Calculated properties

1. AlMn₃NbZr (space group #186): r2SCAN meta-GGA crystal density 6.57 g/cm^3, decomposition energy (negative if stable) 17 meV per atom, cohesive energy per atom 4.47 eV/atom, D(EF) 0.65 per eV per atom
2. Co₃MgZn₂ (space group #123): r2SCAN meta-GGA crystal density 6.99 g/cm^3, decomposition energy (negative if stable) 102 meV per atom, cohesive energy per atom 3.12 eV/atom, D(EF) 0.47 per eV per atom